Simulation summary

Formula & Space group & Case & Functional & Remark & Result \\
\hline
Cu & Fm-3m, No. 225 & H-O interstitial pair, 108-site supercell, 4.40 Å apart, sharing no host neighbours, H beside 6 Cu, O beside 6 Cu & r²SCAN & - & change in relaxation volume upon pair formation -0.1 Å^3; greatest distance moved by a host atom 0.19 Å; q_Bader(H) -0.28 e; shortest hydrogen-copper distance 1.82 Å; q_Bader(O) -1.14 e; shortest oxygen-copper distance 1.96 Å \\
regular Al-O bond near the interface between a-Al2O3 and the bixbyite-structure In2O3(001) beneath it & - & 0.4 Å into the amorphous Al2O3 from interface 1, total charge 0, reaction: Al-O + H2 → Al-H + H-O & r²SCAN & one path at one site in one model; the bonds that change differ from those named; not checked against measurements & forward energy barrier 1.23 eV; activation energy of the reverse reaction 0.13 eV; EFS − EIS 1.10 eV \\
amorphous SiO2 after drying, with 1.4 free OH/nm² and exposed, strained Si centers & - & surface Si atom (bonded to 4 O, and to O of the adsorbate; 1.5 Å below the adsorbate-free surface's top heavy atom) beside intact adsorbed EtOH, coverage 0.69 per nm² & HSE06 ΔSCF on r2SCAN+rVV10 geometries & its lab check passed, but had no case like this; one small patch, and a learned potential made the glass; the surface is metastable, as it has a lower form & EB(Si 2p3/2) (adsorbate-free surface E_vac = 0, calibrated to one experimental line) 109.66 eV; Si 2p3/2 relative binding energy (substrate line set to zero) 0.81 eV \\
F-for-O substitution in amorphous In-Zn oxide with 1 In to every 3 Zn & - & - & r²SCAN & a learned potential made the glass; not checked against measurements; some sites trap no further electrons; some of its traps are shallow in r2SCAN, and may ionise in a larger cell & standard deviation of the ε(+1/-1) transition level across defect sites 0.49 eV \\
β-Si3N4 & - & substitutional Zr impurity at the Si site, net spin 1 μB at charge -1 and 0 μB at charge -2 & r²SCAN & such energies were too low in their lab check & E_abs for electron photoemission to the conduction band from q = -2 (vertical) 1.96 eV; photon energy of vertical emission on hole capture at charge -2, if radiative 3.03 eV \\
molecule of O2 occupying an interstice in an amorphous oxide of In and Zn in the atomic ratio 5:1 & - & at a site beside a void where it rests at charge 0 as a triplet O2 molecule, with O bonded to In at 2.37 Å, In at 2.44 Å, and O bonded to no metal & HISS & a learned potential made the glass; not checked against measurements, and a related check on crystals missed; one site in one model & transition level ε(-2/0) measured down from the CBM 0.49 eV \\
the reaction Ti(C6H6)* → Ti* + C6H6* on Si-terminated TiSi(210) (axes b < c < a) & - & - & harmonic transition-state theory on r2SCAN+rVV10//rev-vdW-DF2 & the same calculation in rev-vdW-DF2 missed its lab check on barriers; no saddle was found on the path & log10 kf(200 °C) in s⁻¹ -4.1; log10 kf(300 °C) in s⁻¹ -0.7; log10 kf(400 °C) in s⁻¹ 1.7; log10 of the reverse rate coefficient in s⁻¹ per surface site at 300 °C, for unit coverages of the reacting species 12.9 \\
alpha-Al2O3 & R-3c & Ir on Al's site, in its lowest form at each charge & HSE06 & not checked against measurements & Ω_rel at q = 0 6.7 Å^3; biaxial strain coefficient of the formation energy, (001) plane, tensile strain positive, charge state q = 0 -173 meV/%; formation energy change per unit tensile strain under [100] uniaxial stress, defect charge 0 -61 meV/% \\
amorphous In-Ga-Zn-O (In:Ga:Zn = 3:2:1) & - & Zn atom (bonded to 4 O at 1.94 to 2.13 Å), defect-free, quenched sample 1 & LAK on r2SCAN geometries & such values missed their lab check; a learned potential made the glass & ⁶⁷Zn NMR quadrupolar coupling parameter C_Q 27.3 MHz \\
Cu_5/(2×1)-O/Mo(110) (θ_O = 0.5 ML, O at 3-fold hollow sites) & - & unreacted with the surface & GGA-PBEsol & the same calculation in r2SCAN+rVV10 missed its lab check; a larger cell may hold a lower, longer shape & energy of the heaped or upright form less the flat-lying form 0.32 eV \\
Ne + Xe system (two neutral atoms in free space) & - & lowest electronic state found & scalar-relativistic r2SCAN & - & energy of the HOMO with the atoms 3 Å apart -8.47 eV; energy of the HOMO with the atoms 3.25 Å apart -8.53 eV \\
freestanding (110)-oriented monoclinic Hf0.5Zr0.5O2 (P21/c) thin film with a thickness of 8 cation layers & - & Hf and Zr in alternate planes, with 4 H2O taken up on each face per 38 Å² cell & r2SCAN+rVV10 & not checked against measurements; some molecules are loosely bound and turn easily; sensitive to the arrangement of H & average Bader charge on the cations of cation plane 1, counting from the surface of higher vacuum energy 2.68 e; average Bader charge on the cations of cation plane 2, counting from the surface of higher vacuum energy 2.67 e; average Bader charge on the cations of cation plane 3, counting from the surface of higher vacuum energy 2.67 e; average Bader charge on the cations of cation plane 4, counting from the surface of higher vacuum energy 2.67 e; average Bader charge on the cations of cation plane 5, counting from the surface of higher vacuum energy 2.67 e; average Bader charge on the cations of cation plane 6, counting from the surface of higher vacuum energy 2.66 e \\
adsorbed Zn(C2H5)(acac) on the iridium (111) surface & - & acac: acetylacetonate & detailed balance with unit sticking on optB88-vdW//rev-vdW-DF2 & the same calculation in rev-vdW-DF2 missed its lab check on binding energies & log10 of the desorption rate constant in s⁻¹ at 200 °C -5.9; log10 of the desorption rate constant in s⁻¹ at 300 °C -1.3; log10 of the desorption rate constant in s⁻¹ at 400 °C 2.0 \\
gas-phase reaction AsH2(NHtBu) → AsH2(NH2) + Me2C=CH2 & - & - & transition-state theory on r2SCAN-D4//PBE0-D3(BJ) & not checked against measurements & common logarithm of the unimolecular rate coefficient in the high-pressure limit (s⁻¹), 200 °C -14.8; common logarithm of the unimolecular rate coefficient in the high-pressure limit (s⁻¹), 300 °C -9.8; common logarithm of the unimolecular rate coefficient in the high-pressure limit (s⁻¹), 400 °C -6.3 \\
oxidation of the Si-Si bond in the silicon cluster model SiH2(OH)-Si(OH)3 by H2O2 in aqueous solution & - & 3 further explicit waters, etchant at 1 mol/L, multistep oxidation & LC-ωPBE-D3(BJ)/SMD//B3LYP-D4 & this method missed its lab check & largest free energy barrier at 25 °C measured from the reactants or any preceding minimum 102.7 kJ mol⁻¹; log10 of the per-bond transition state theory rate in s⁻¹ at 25 °C in 1 M etchant -5.2 \\
hexagonal 2H-MoSe2 (P63/mmc) with Se sites 1.56% occupied by P (5.0×10²⁰ dopants/cm³) & - & bulk layered crystal, periodic array of neutral dopants, at the undoped r2SCAN+rVV10 lattice, no spin-orbit coupling & TASK on r2SCAN+rVV10 geometries & not checked against measurements; the sampled k-points may miss some valleys & εv − εF 0.186 eV; depth of EF below the CB edge 1.338 eV \\
ZnInGaO4 & R3m & Ca on Ga's site, ordered model, charge -1, no free-carrier scattering, averaged over directions & HSE06 (partly with r2SCAN force constants) + T-matrix and Boltzmann transport & the same calculation in r2SCAN missed its lab check on dopants that give free carriers; the defect's scattering is probably a little low; the real, disordered material conducts heat much less well & κ_lat(300 K) at a defect concentration of 1×10¹⁷ cm⁻³ 25.4 W m-1 K-1; phonon heat conductivity for 1 × 10¹⁸ defects per cubic centimetre at 300 K 25.4 W m-1 K-1; lattice thermal conductivity κl (300 K, 1e19 defects/cm³) 25.1 W m-1 K-1; 300 K lattice thermal conductivity at a defect density of 1E20 cm-3 22.8 W m-1 K-1; lattice thermal conductivity at 300 K for a defect concentration of 1 × 10²¹ cm⁻³ 15.7 W m-1 K-1 \\
solid Ga2(OtBu)6 & - & molecular crystal, space group P-1, 1 formula unit per primitive cell, hypothetical packing copied from the In analogue, an ordered model of a disordered crystal & r2SCAN-D4//rev-vdW-DF2 & the same calculation in rev-vdW-DF2 missed its lab check on differences between like compounds; melting and decomposition are ignored; this method overstates metal-organics' vapor pressures, on average over tenfold & log₁₀[p_vap(25 °C)/Pa] -2.7; log₁₀[p_vap(125 °C)/Pa] 2.5; log₁₀[p_vap(175 °C)/Pa] 4.3; log₁₀[p_vap(225 °C)/Pa] 5.6; temperature at which the vapour pressure of the solid reaches 1 Torr 388 K \\
a-Si:H with 10 at.% H (H12Si108 model) & - & reaction Si-Si + NH3 → Si-NH2 + H-Si of one molecule with one Si-Si bond, at one 2.45 Å bond picked for a low product, with the attacked Si bonded to 1 H and 3 Si, and the leaving Si to 4 Si at angles of 109°, 119° and 122° to the bond & r2SCAN+rVV10 & this method missed its lab check on reaction energies; a learned potential made the glass; some cells of the glass have a lower form; the energy may include a settling of the glass & ΔrG at 25 °C and gas partial pressures of 1 bar each -1.25 eV; ΔrG at 400 °C and gas partial pressures of 1 bar each -0.68 eV; ΔrG at 900 °C and gas partial pressures of 1 bar each 0.02 eV \\
P-4m2 Si3Ge with 1.9×10²⁰ B atoms/cm³ occupying 1.56% of the Ge positions & - & ordered alloy, periodic array of neutral dopants, at the undoped r2SCAN lattice, no spin-orbit coupling & TASK on r2SCAN geometries & not checked against measurements & εv − εF 0.137 eV; depth of EF below the CB edge 0.892 eV \\
interstitial C at the (211) twin boundary in θ-CuAl2 & - & most stable interstitial site, one solute atom per 0.74 nm² & r²SCAN & not checked against measurements & energy of the segregated solute minus that of the solute at an interstitial site in bulk CuAl2 -0.20 eV \\
polar orthorhombic (Pca21) Hf0.5Zr0.5O2 with Ca on 6.25% of the cation sites and compensating vacancies on 3.12% of the O sites & - & stress-free, one quasi-random Hf15Zr15Ca2O62 cell, single domain, axis 1 the long one and 3 along the polarization as counted from fluorite & r²SCAN & not checked against measurements & elastic tensor component C11 341 GPa; elastic tensor component C22 370 GPa; elastic tensor component C33 376 GPa; elastic tensor component C23 126 GPa; elastic tensor component C13 109 GPa; elastic tensor component C12 137 GPa \\
cobalt silicide CoSi2 & Fm-3m, No. 225 & unsupported (100) film with a thickness of 0.71 nm, made, 5 atomic layers, both faces Si-terminated, with 7.1 F atoms/nm² adsorbed in an ordered layer on the top face, 300 K, current along [001] & RPBE on rescaled r2SCAN geometries & not checked against measurements & ballistic conductance per unit width for a Fermi level shift of -0.2 eV 7.70 G₀/nm; ballistic conductance per unit width for a Fermi level shift of -0.1 eV 7.03 G₀/nm; ballistic conductance per unit width for a Fermi level shift of +0.1 eV 7.27 G₀/nm; ballistic conductance per unit width for a Fermi level shift of +0.2 eV 6.96 G₀/nm \\
aqueous Si-N bond scission in Si(NH2)F2-N(SiH3)2 (a cluster representing silicon nitride) by HF in the presence of H3O⁺ & - & 3 further explicit waters, etchant at 1 mol/L, its parts already together, associative path & ωB97M-V/SMD//B3LYP-D4 & this method missed its lab check & electronic energy ΔE of the third reaction intermediate (adduct) measured from the separated reactants -167.7 kJ mol⁻¹; relative electronic energy of the H-transfer transition state TS4 (separated reactants as zero) -144.1 kJ mol⁻¹; electronic energy of INT4 (adduct) relative to the separated reactants -159.2 kJ mol⁻¹; Eel(TS5, Si–N cleavage) − Eel(separated reactants) -134.2 kJ mol⁻¹; Eel(product complex) − Eel(separated reactants) -157.3 kJ mol⁻¹ \\